DFT results

La3MnGaS7 in P63, P substituting for S (site 1 of 3), 1 in 14
functional: PBEsol+DMFT
remark: not the ground state
largest lasting magnetic moment of any d shell in the paramagnetic regime: 4.513 μ_B
largest equal-time local magnetic moment of any d shell: 4.572 μ_B

Na2MnSnSe4 in I-4, neutral Na vacancy (site 1 of 2), 32-atom cell
functional: PBEsol+DMFT
largest lasting magnetic moment of any d shell in the paramagnetic regime: 4.791 μ_B
largest equal-time local magnetic moment of any d shell: 4.814 μ_B

FeCo9 in P-6m2
functional: PBEsol+DMFT
largest lasting magnetic moment of any d shell in the paramagnetic regime: 1.628 μ_B
largest equal-time local magnetic moment of any d shell: 2.333 μ_B

orthorhombic ZnNiIrY₂ in No. 44
functional: PBEsol+DMFT
largest lasting magnetic moment of any d shell in the paramagnetic regime: 0.038 μ_B
largest equal-time local magnetic moment of any d shell: 0.984 μ_B
mass enhancement m*/m: 1.056

cubic Ti₄P₃ in No. 220, neutral interstitial P, 28-atom supercell
functional: PBEsol+DMFT
largest lasting magnetic moment of any d shell in the paramagnetic regime: 0.129 μ_B
largest equal-time local magnetic moment of any d shell: 1.634 μ_B

CuNb₂, (001)-oriented slab, thickness ~9 Å, Cr replacing the outermost Nb atoms
functional: PBEsol+DMFT
largest lasting magnetic moment of any d shell in the paramagnetic regime: 2.833 μ_B
largest equal-time local magnetic moment of any d shell: 3.311 μ_B

tetragonal Ga₂Co₃Fe in No. 123
functional: PBEsol+DMFT
largest lasting magnetic moment of any d shell in the paramagnetic regime: 2.530 μ_B
largest equal-time local magnetic moment of any d shell: 2.752 μ_B

orthorhombic TiZr₂SiO₈ in No. 35, Nb substitutional on Ti, 1 out of 4
functional: PBEsol+DMFT
largest lasting magnetic moment of any d shell in the paramagnetic regime: 0.745 μ_B
largest equal-time local magnetic moment of any d shell: 1.480 μ_B

tetragonal FeMoV₂ in No. 123, Ni substitutional on Fe, 1 out of 8
functional: PBEsol+DMFT
remark: doubtful: the result may owe much to the strain of another method's geometry
largest lasting magnetic moment of any d shell in the paramagnetic regime: 0.558 μ_B
largest equal-time local magnetic moment of any d shell: 1.881 μ_B

tetragonal Ni₂CoCr in No. 123
functional: PBEsol+DMFT
largest lasting magnetic moment of any d shell in the paramagnetic regime: 1.731 μ_B
largest equal-time local magnetic moment of any d shell: 2.614 μ_B
mass enhancement m*/m: 2.569

monoclinic Cr₂NiS₄ in No. 12, (001)-oriented surface, 10.3-Å-thick slab
functional: PBEsol+DMFT
largest lasting magnetic moment of any d shell in the paramagnetic regime: 2.325 μ_B
largest equal-time local magnetic moment of any d shell: 2.803 μ_B

tetragonal CuMg₇O₈ in No. 123, neutral missing Mg atom (site 2 of 4), 64-atom supercell
functional: PBEsol+DMFT
largest lasting magnetic moment of any d shell in the paramagnetic regime: 0.618 μ_B
largest equal-time local magnetic moment of any d shell: 0.991 μ_B

tetragonal Mn₄WTi₅ in No. 123, (110)-oriented surface, 4.2-Å-thick slab
functional: PBEsol+DMFT
largest lasting magnetic moment of any d shell in the paramagnetic regime: 0.847 μ_B
largest equal-time local magnetic moment of any d shell: 2.201 μ_B
mass enhancement m*/m: 1.587

V5S8 in C2/m, Cu substituting for V (site 1 of 3), 1 in 10
functional: PBEsol+DMFT
largest lasting magnetic moment of any d shell in the paramagnetic regime: 1.808 μ_B
largest equal-time local magnetic moment of any d shell: 2.319 μ_B

orthorhombic CoZn₅Ti₆N₂ in No. 74, distant dopant pair
functional: PBEsol+DMFT
largest lasting magnetic moment of any d shell in the paramagnetic regime: 0.221 μ_B
largest equal-time local magnetic moment of any d shell: 1.638 μ_B

tetragonal Co₁₄FeGe in No. 123
functional: PBEsol+DMFT
largest lasting magnetic moment of any d shell in the paramagnetic regime: 1.730 μ_B
largest equal-time local magnetic moment of any d shell: 2.339 μ_B

Sc3NbO in Pm-3m, neutral O vacancy, 40-atom cell
functional: PBEsol+DMFT
largest lasting magnetic moment of any d shell in the paramagnetic regime: 0.342 μ_B
largest equal-time local magnetic moment of any d shell: 1.863 μ_B

rhombohedral Fe₂LiKCs₄F₁₂ in No. 166
functional: PBEsol+DMFT
largest lasting magnetic moment of any d shell in the paramagnetic regime: 4.802 μ_B
largest equal-time local magnetic moment of any d shell: 4.820 μ_B

cubic AlNiCoFe in No. 216
functional: PBEsol+DMFT
largest lasting magnetic moment of any d shell in the paramagnetic regime: 2.503 μ_B
largest equal-time local magnetic moment of any d shell: 2.718 μ_B

orthorhombic CoFeB in No. 46
functional: PBEsol+DMFT
largest lasting magnetic moment of any d shell in the paramagnetic regime: 1.317 μ_B
largest equal-time local magnetic moment of any d shell: 2.105 μ_B
mass enhancement m*/m: 2.382

tetragonal Ga₂CoMn in No. 139
functional: PBEsol+DMFT
largest lasting magnetic moment of any d shell in the paramagnetic regime: 2.603 μ_B
largest equal-time local magnetic moment of any d shell: 2.954 μ_B

4H-barium ruthenium trioxide, Cs substitutional on Ba (site 1 of 2), 1 out of 8
functional: PBEsol+DMFT
remark: doubtful: the run may have ended in a false, metastable or unconverged electronic or spin state
largest lasting magnetic moment of any d shell in the paramagnetic regime: 1.057 μ_B
largest equal-time local magnetic moment of any d shell: 1.879 μ_B

hexagonal CoFeMn₃Ge₃ in No. 182
functional: PBEsol+DMFT
largest lasting magnetic moment of any d shell in the paramagnetic regime: 2.700 μ_B
largest equal-time local magnetic moment of any d shell: 3.084 μ_B

monoclinic Hf₂VSe₄S₂ in No. 12
functional: PBEsol+DMFT
largest lasting magnetic moment of any d shell in the paramagnetic regime: 1.231 μ_B
largest equal-time local magnetic moment of any d shell: 2.021 μ_B
mass enhancement m*/m: 2.090

orthorhombic Fe₂GeO₅ in No. 63, (001)-oriented surface, 4.7-Å-thick slab
functional: PBEsol+DMFT
largest lasting magnetic moment of any d shell in the paramagnetic regime: 4.623 μ_B
largest equal-time local magnetic moment of any d shell: 4.659 μ_B

alpha-nickel(II) molybdate in No. 12, Al substitutional on Ni (site 1 of 2), 1 out of 4
functional: PBEsol+DMFT
largest lasting magnetic moment of any d shell in the paramagnetic regime: 1.837 μ_B
largest equal-time local magnetic moment of any d shell: 1.894 μ_B

cubic perovskite strontium ferrate(IV) in No. 221, Cd substitutional on Fe, 1 out of 7
functional: PBEsol+DMFT
largest lasting magnetic moment of any d shell in the paramagnetic regime: 3.456 μ_B
largest equal-time local magnetic moment of any d shell: 3.651 μ_B

monoclinic Cr₂NbSe₆ in No. 12, 2D sheet, thickness 1 layer
functional: PBEsol+DMFT
largest lasting magnetic moment of any d shell in the paramagnetic regime: 2.895 μ_B
largest equal-time local magnetic moment of any d shell: 3.194 μ_B

rhombohedral Ti₇HfC₄N₄ in No. 160
functional: PBEsol+DMFT
largest lasting magnetic moment of any d shell in the paramagnetic regime: 0.115 μ_B
largest equal-time local magnetic moment of any d shell: 1.499 μ_B

NbTi3O8 in Pmm2
functional: PBEsol+DMFT
largest lasting magnetic moment of any d shell in the paramagnetic regime: 0.100 μ_B
largest equal-time local magnetic moment of any d shell: 1.361 μ_B

6H-perovskite Ru₂CaBa₃O₉
functional: PBEsol+DMFT
remark: not the ground state; doubtful: the result may owe much to the strain of another method's geometry
largest lasting magnetic moment of any d shell in the paramagnetic regime: 1.592 μ_B
largest equal-time local magnetic moment of any d shell: 2.143 μ_B

monoclinic InCo₂Y₂ in No. 15
functional: PBEsol+DMFT
largest lasting magnetic moment of any d shell in the paramagnetic regime: 0.296 μ_B
largest equal-time local magnetic moment of any d shell: 1.475 μ_B
mass enhancement m*/m: 1.404